pristine (100) facet of Cu, ordered monolayer of the amine C6H7N (R-NH2 → RNH2*, R = phenyl), 5.26 molecules/nm², 2 per cell by rev-vdW-DF2 (remark: this kind of calculation missed its lab check; not every molecule is bonded to the surface) => molecular layer thickness, taken as the vertical distance from the uncoated surface's top atom to the layer's top atom, H not counted 6.2 Å